Simulation summary

the reaction CH2CCHC* → CHCCHC* + H* on Rh(100) by r²SCAN+rVV10//rev-vdW-DF2 (remark: the same calculation in rev-vdW-DF2 missed its lab check) → Ea from the adsorbed reactant 0.24 eV
reaction MoH2(EtCp)2* → MoH(EtCp)2* + H* on Mo(110) precovered with 9.1 NH per nm², surface cell area 1.75 nm² by optB88-vdW//rev-vdW-DF2 (remark: the same calculation in rev-vdW-DF2 missed its lab check on clean surfaces' barriers; the layer rearranges into a higher form than its reference, and a lower one may exist; an adsorbate's ring lies on the surface, and has nearly left its metal; the layer has a lower arrangement that the search missed; the barrier may be far too high, as the path may not begin at the reactant's lowest pose) → Ea from the adsorbed reactant 0.42 eV
the reaction Ru(C6H6)(tmm)* → Ru(CH2C(CH)CH2)(C6H6)* + H* on Ru(0001) precovered with 7.5 CO per nm², 1.59 nm² cell, tmm: trimethylenemethane by optB88-vdW//rev-vdW-DF2 (remark: the same calculation in rev-vdW-DF2 missed its lab check on clean surfaces' barriers) → Ea from the adsorbed reactant 0.42 eV, transition-state energy relative to that on the clean surface, both referenced to the gas phase -0.29 eV
reaction Al(iPr-amd)Cl2* → Al(iPr-amd)Cl* + Cl* on Al-terminated NiAl(100), iPr-amd: N,N'-diisopropylacetamidinate by RPBE//rev-vdW-DF2 → Ea from the adsorbed reactant 0.33 eV, apparent activation barrier, referenced to the gas-phase reactant 0.22 eV